First-principles data

According to TASK, an O vacancy with added 2 H near the interface of amorphous SiO2 on amorphous InGaZnO4 (5.6 Å into the amorphous SiO2 from interface 1) (remark: one site in one model; one charge is only metastable; the same calculation in HSE06 missed its lab check) has a thermodynamic transition level ε(+2/+1) relative to the valence band maximum of amorphous InGaZnO4 of 3.48 eV and a thermodynamic transition level ε(+2/0) relative to the valence band maximum of amorphous InGaZnO4 of 2.88 eV.
According to HISS, V_O with 2 N substituting for 2 adjacent O, near the amorphous Al2O3/amorphous InGaZnO4 interface (in the amorphous Al2O3, 1.2 Å away from interface 1) (remark: one site in one model; a metastable level in HSE06; includes a wider rearrangement of the stack; an unsure charge correction; the same calculation in HSE06 missed its lab check) has a thermodynamic transition level ε(+2/+1) relative to the valence band maximum of amorphous InGaZnO4 of 2.16 eV.